Computed values

formula; symmetry; case; theory; result; observed
cotunnite (PbCl2); Pnma; +1.5% shear strain between [010] and [100]; DFT-PBEsol; calculated minimum direct band gap 3.834 eV; unstrained PbCl2 (orthorhombic, Pnma): band gap 4.88 eV (298 K)
Sn2ZrO4; P42/mbc; on the lattice of Sn2TiO4; hybrid DFT (HSE06); "calculated minimum direct band gap 2.153 eV; elastic stiffness c11 96.41 GPa; elastic stiffness c12 106.5 GPa; elastic stiffness c13 54.23 GPa; elastic stiffness c33 225.7 GPa; elastic stiffness c44 -4.84 GPa"; -
Ba4Al6O12Te; I-43m; -; WC; calculated minimum direct band gap 2.751 eV; -
CaSnTeO6; P312; -; hybrid DFT (HSE06); "calculated minimum direct band gap 4.916 eV; direction-averaged hole mass m_h (harmonic mean) 3.764 m₀"; -